Computed values

When an unsupported 6-cation-layer ZrO₂ (001) slab cleaved from the antipolar Pbca phase (indexed on a 10.1 × 5.3 × 5.1 Å cell, bare, doped with 1 Si for Zr per 53 Å² cell, dopants in the second cation layer) is calculated with r²SCAN+rVV10 (remark: not checked against measurements; the k-mesh can miss a band edge), the IP (surface near the dopants) is 7.72 eV, the ionization potential on the side away from the dopants is 6.74 eV, the EA (surface nearest the dopants) is 4.08 eV, the electron affinity (EA) at the face farther from the dopants is 3.10 eV and the theoretical VBM–CBM gap (counting any surface states) is 3.64 eV.
When a free-standing (101) film of 8 cation layers cut from tetragonal (P42/nmc) Hf0.5Zr0.5O2 (indexed on a 3.6 × 3.6 × 5.2 Å cell, Hf and Zr in alternate planes, with 4 × (O replaced by 2 F) on each face per 45 Å² cell) is calculated with r²SCAN+rVV10 (remark: the same calculation in HSE06 missed its lab check; it may have no barrier to the lower form; only metastable; the k-mesh can miss a band edge), the ionisation energy from the bulk band edge (face with the higher vacuum level) is 8.33 eV and the ionization energy from the bulk VBM at the surface with the lower vacuum level is 8.23 eV.
We ran r²SCAN+rVV10 on a free-standing (101) film of 6 cation layers cut from tetragonal (P42/nmc) ZrO2 (indexed on a 3.6 × 3.6 × 5.2 Å cell, with 2 H2O taken up on each face, doped with 2 N for O and 1 O vacancy per 45 Å² cell, dopants in the middle layers) (remark: not checked against measurements; sensitive to the arrangement of H; the k-mesh can miss a band edge) and found that its ionisation potential referenced to the higher of the two faces' vacuum levels is 6.42 eV, its ionization energy of the surface with the lower vacuum level is 6.25 eV, its higher-vacuum-level-side electron affinity is 2.33 eV, its electron affinity χ at the face with the lower vacuum level is 2.16 eV and its theoretical VBM–CBM gap (counting any surface states) is 4.09 eV.